First-principles data

r2SCAN + spin-orbit coupling gives holes in SrSnP in P4/nmm (remark: The undoped crystal's own electrons and holes change the coefficient by 10 μV/K or more up to 10²¹ per cm³ at 300 K, up to 10²¹ at 600 K and up to 10²¹ at 900 K, and the second set's often at heavier doping and lower temperature too. Those values, of which some even have their sign reversed, hang on the overlap, and on giving electrons and holes the same relaxation time. r2SCAN can close a real gap. HSE06 gives these bands no gap) a Seebeck coefficient α for a doping density of 1e+18/cm³ at 900 K of -9 uV/K, a Seebeck coefficient α for a doping density of 1e+19/cm³ at 900 K of -9 uV/K and a Seebeck coefficient α for a doping density of 1e+20/cm³ at 900 K of -9 uV/K.